Simulation summary

compound; space group; case; functional; remark; net moment [μB per atom]; experiment
gamma′-AlNi3; -; -1.6% uniaxial strain along [111]; DFT (r2SCAN); -; 0.22; unstrained AlNi3 (L12, Pm-3m): saturation moment per atom = 0.0575 μB
cubic FeLaO3; -; -; rev-vdW-DF2; -; 0.53; FeLaO3 (orthorhombic perovskite, Pnma): saturation moment per atom = 0.0088 μB (single crystal, in a saturating field, weak ferromagnetic moment of canted antiferromagnet, bulk)
MnIr; P4/mmm; +1.5% biaxial strain in the (001) plane; DFT (LDA); -; 0.00; -
WMnPbO6; P312; -; DFT (PBEsol); -; 0.33; -
Ni4MnY; F-43m; -; rMS-RPBEl; -; 0.93; -
MnCaSb2; P4/nmm; +1.5% biaxial strain in the (001) plane; AM05; -; 0.00; -
Ru6TiGe6; P6/mmm; on the lattice of TiCo6Ge6; DFT (r2SCAN); -; 0.11; -
C12H36Br2P4Tc; I-42m; at 2 GPa; r²SCAN+rVV10; -; 0.02; -
Zn3NiGd2; Pmm2; -; DFT (PBEsol); -; 2.43; -
Ni2Cu2TeO6; C2/m; -; DFT (r2SCAN); -; 0.36; -
NpF3; P63/mmc; -; hybrid DFT (HSE06); -; 1.00; -
Fe3C2; Cmcm; -; DFT (PBEsol); -; 0.76; -
VCaRbI2Cl4; C2; spins ferromagnetic; hybrid DFT (HSE06); -; 0.22; -
BiCrS2; C2/m; -; hybrid DFT (HSE06); -; 0.00; -
HgCoCd2Te4; Pmm2; -; hybrid DFT (HSE06); -; 0.00; -
Ni3Mn2; R-3m; -; SOGGA11; doubtful: the run may have ended in a false, metastable or unconverged electronic or spin state; 0.00; -
Hf4WMn5; P4/mmm; -; DFT (PBEsol); doubtful; 0.18; -
YFeB; P4/nmm; at 4 GPa; DFT (r2SCAN); doubtful: it relaxed to a cell whose proportions differ from the given one's by over 8%; 0.54; -
CoPd2Ni9; P4/mmm; -; MS-B86bl; -; 0.74; -
Rh6NiCu; C2/m; -; DFT (PBEsol); -; 0.14; -
CdEu2AsSb; Cmc21; -; hybrid DFT (HSE06); -; 2.80; -
PdNi2Co; P4/mmm; -1% biaxial strain in the (001) plane; DFT (PBEsol); -; 0.81; -
LiNi2Mn; Fm-3m; -; DFT (r2SCAN); -; 1.13; -
Sn3Pt12Cr; P4/mmm; on the lattice of CrNi12Sn3; DFT (r2SCAN); -; 0.19; -
NiPtBi2O8; P2/m; -; optPBE-vdW; -; 0.11; -
Ni5PtCoFe; Pmm2; -; TM; -; 1.03; -
Fe2BC3; Fmm2; on the lattice of Ru2BC3; DFT (r2SCAN); -; 0.96; -
Al3Fe5; Cmmm; +1.5% uniaxial strain along [001], other dimensions held; DFT (PBEsol); -; 0.43; -
TiPtNiRu; F-43m; -; WC; -; 0.15; -
BiU2N2; I4/mmm; +2.4% biaxial strain in the (001) plane, other dimensions held; WC; -; 0.61; -
V2WS4Se2; P-6m2; -; r²SCAN+D3(BJ); -; 0.21; -
Ba3Cr2O8; R-3m; +2.25% biaxial strain in the (10-10) plane; DFT (r2SCAN); -; 0.15; -